Compound & Symmetry & Case & Functional & Result & experiment \\
\hline
In2BAlN4 & I-4 & - & LAK & harmonic average of the effective mass of holes over crystal directions 1.144 m0 & - \\
CaMnFeP$_2$ & I$\bar{4}$m2 & - & SevenNet-0 (machine-learned potential) & mean atomic volume 14.7 A^3/atom & - \\
ordered Hf$_{0.8}$Ti$_{0.2}$B & Immm & - & DFT-PBEsol & mean atomic volume 13.4 A^3/atom & - \\
GeBiSbSe4 & I-4m2 & at 4 GPa & DFT-PBEsol & mean atomic volume 24.7 A^3/atom & - \\
Ca4SiIBr3 & P-43m & - & PBE0@PBE & computed band gap 1.73 eV & - \\
Cu$_2$SnAg & P$\bar{6}$m2 & - & DFT-PBE & density of states within about 0.2 eV of the Fermi energy 0.440 states/eV per atom; average band velocity magnitude at E$_F$ 8.696 10⁵ m/s; unscreened plasma energy averaged over polarisation directions 7.821 eV; ħω_p,ab 7.882 eV; Drude plasma frequency for light polarized along c 7.696 eV; directionally averaged resistivity–mean free path product 8.231 10⁻¹⁶ Ω m² & - \\
MgH2O2 & - & sheet & HSE06@PBE & CBM depth below vacuum 0.99 eV & - \\
Cu3Au-type HfRh$_3$ & - & - & DFT-PBE & lattice parameter a 3.953 Å; crystallographic density D$_x$ 13.10 g/cm³; mean nearest-neighbor separation 2.795 Å & a = 3.916 Å (Cu3Au type) \\